a peroxide O-O bond arising from self-trapping of holes (net charge +2) in the amorphous InGaZnO$_4$ network (charge +2, as a peroxide ion, with O bonded to Zn at 1.88 Å, In at 2.43 Å, Zn at 2.49 Å, and O bonded to Zn at 2.01 Å, Zn at 2.09 Å) was studied in r2SCAN meta-GGA (remark: a learned potential made the glass; the holes would rather be in the valence band), where its O-O bond length equals 1.515 Å, its highest harmonic wavenumber of the defect's atoms, with the host held equals 813 cm-1 and its mean Bader charge of that O equals -0.71 e. Within r2SCAN meta-GGA, an intact O$_2$ molecule in the interstitial space of amorphous In–Ga–Zn oxide (In/Ga/Zn = 5/1/6) (charge -1, as a superoxide ion, with O bonded to Zn at 2.25 Å, Zn at 2.49 Å, and O bonded to Zn at 2.13 Å, Zn at 2.39 Å) (remark: a learned potential made the glass) is found to have a O-O bond length of 1.342 Å, a highest harmonic wavenumber of the defect's atoms, with the host held of 1111 cm-1 and a mean Bader charge of that O of -0.44 e.